| compound | space group | case | method | remark | formation energy [eV/atom] | measured |
|---|---|---|---|---|---|---|
| tetragonal ordered Sc<sub>0.8</sub>In<sub>0.2</sub>N | I4/m, tetragonal | - | r2SCAN+rVV10 | doubtful: it includes the strain energy of another functional's geometry | -1.81 | - |
| orthorhombic HfTa<sub>3</sub>Se<sub>7</sub>O | Pmm2, orthorhombic | - | MACE-MPA-0 (machine-learned potential) | - | -0.95 | - |
| c-sodium thioantimonate | - | - | AM05 | doubtful: it includes the strain energy of another functional's geometry | -0.72 | - |
| triclinic W<sub>2</sub>VMoSi<sub>8</sub> | P-1, triclinic | - | PBE | doubtful: it includes the strain energy of another functional's geometry | -0.39 | - |
| ScHf2ZrN | Cmcm | - | PBE | - | -0.80 | - |
| hexagonal Rb<sub>2</sub>CO<sub>3</sub> (rubidium carbonate) | P6<sub>3</sub>/mcm, hexagonal | - | r²SCAN | - | -1.84 | Rb2CO3 (P21/c): formation enthalpy = -1136 kJ/mol (298 K) |
| monoclinic NiAg<sub>2</sub>Cu<sub>3</sub> | C2/m, monoclinic | - | PET-OMat-S (machine-learned potential) | - | 0.14 | - |
| trigonal ordered In<sub>0.25</sub>Ga<sub>0.75</sub>Se<sub>0.75</sub>S<sub>0.25</sub> | P3m1, trigonal | - | LDA | doubtful: it includes the strain energy of another functional's geometry | -0.54 | - |
| η-AuSn<sub>4</sub> | Ccce, orthorhombic | - | LDA | - | -0.14 | AuSn4 (phase not stated): formation enthalpy = -9.25 kcal/mol (298.15 K) |
| Nb2SeS3Br4 | Cm | - | PBE+D3(BJ) | - | -0.99 | - |
| I-gold(I) bromide | I4<sub>1</sub>/amd, tetragonal | - | r2SCAN+D3(BJ) | doubtful: it includes the strain energy of another functional's geometry | -0.22 | AuBr (phase not stated): formation enthalpy = -14 kJ/mol (298 K) |
| fergusonite yttrium niobate | - | - | MACE-MPA-0 (machine-learned potential) | - | -3.27 | - |
| orthorhombic CaBi<sub>2</sub> | Cmcm, orthorhombic | - | r²SCAN | - | -0.62 | - |
| monoclinic ordered Zr<sub>0.5</sub>Ti<sub>0.5</sub>GeSi | C2, monoclinic | - | PBEsol | - | -0.58 | - |
| monoclinic PdSeS | P2<sub>1</sub>/c, monoclinic | - | PET-MAD-S 1.6 (machine-learned potential) | doubtful: it relaxed to a cell whose proportions differ from the given one's by over 8% | -0.34 | - |
| orthorhombic Na<sub>2</sub>S<sub>3</sub> (sodium trisulfide) | Cmc2<sub>1</sub>, orthorhombic | - | PBE | doubtful: it includes the strain energy of another functional's geometry | -0.65 | Na2S3 (phase not stated): formation enthalpy = -103.4 kcal/mol (298 K) |
| Sc2GaN3 | P-3m1 | - | PET-OMAD-S (machine-learned potential) | - | -1.44 | - |
| Al3InGa4Sb8 | P1 | - | revPBE | doubtful: it includes the strain energy of another functional's geometry | -0.15 | - |
| monoclinic HfSnGe<sub>3</sub>SiN<sub>8</sub> | Pm, monoclinic | - | AM05 | - | -0.42 | - |
| trigonal In<sub>2</sub>GaAs<sub>3</sub> | P3m1, trigonal | - | PBE+D3 | doubtful: it includes the strain energy of another functional's geometry | -0.27 | - |
| alpha-GeSe | Pnma | sheet, 1 layer | LDA | doubtful: it includes the strain energy of another functional's geometry | -0.12 | - |
| orthorhombic CoPtNi | Imm2, orthorhombic | - | optB88-vdW | doubtful: it includes the strain energy of another functional's geometry | -0.04 | - |
| monoclinic TaSn<sub>3</sub>Se<sub>8</sub> | P2/m, monoclinic | - | PBEsol | doubtful: it includes the strain energy of another functional's geometry | -0.39 | - |
| orthorhombic In<sub>2</sub>Ga<sub>6</sub>As<sub>6</sub>BiP | Imm2, orthorhombic | - | PBEsol | - | -0.20 | - |
| hexagonal RbC<sub>8</sub> (rubidium graphite) | P6/mmm, hexagonal | - | PBE | doubtful: it includes the strain energy of another functional's geometry | -0.03 | RbC8 (Fddd): formation enthalpy = -11.6 kcal/mol (298 K) |
| rhombohedral ScAlInGaO<sub>6</sub> | R3, rhombohedral | - | rVV10 | - | -2.63 | - |
| triclinic ZrGe<sub>2</sub>Si<sub>3</sub>O<sub>12</sub> | P1, triclinic | - | r²SCAN | - | -2.65 | - |
| PtInSn | Pmmn | - | MACE-MPA-0 (machine-learned potential) | - | -0.50 | - |
| monoclinic NbOBrI | C2, monoclinic | - | PBE+D3(BJ) | - | -1.63 | - |
| tetragonal Pb<sub>2</sub>SnSe<sub>2</sub>Te | I4/mmm, tetragonal | - | MACE-MPA-0 (machine-learned potential) | - | -0.48 | - |
| rhombohedral ordered Cs<sub>1.5</sub>Rb<sub>0.5</sub>O | R-3m, rhombohedral | - | PBEsol | - | -1.04 | - |
| monoclinic ordered Si<sub>0.5</sub>Ge<sub>0.5</sub>O<sub>2</sub> | P2<sub>1</sub>, monoclinic | - | TPSS | doubtful: it includes the strain energy of another functional's geometry | -2.27 | - |